[HSE06 ΔSCF on r2SCAN+rVV10 geometries] fluorinated monoclinic HfO2(001), with 7.6 bridging F per nm², Cl atom (bonded to B; one of 2 alike) of intact adsorbed BCl3, coverage 0.95 per nm² (remark: not checked against measurements; one of several forms of this termination; the surface is metastable, as it has a lower form; partly dissociated, with a bond stretched by over 18%): Cl 2p3/2 XPS chemical shift referenced to the Cl atom bonded to B in the free BCl₃ molecule = -2.56 eV
[RPBE ΔSCF on r2SCAN+rVV10 geometries] bare W(110), Cl atom (in Cl2Nb; bonded to Nb, and to W of the surface; one of 2 alike) of reacted NbCl5 (split into Cl2Nb (on W) and 3 × Cl (on W)), coverage 0.88 per nm² (remark: not checked against measurements; other products may be lower): ΔEB(Cl 2p3/2) + Φ(adsorbate-free surface), relative to the average over 5 Cl bonded to Nb in gaseous NbCl₅ = -1.93 eV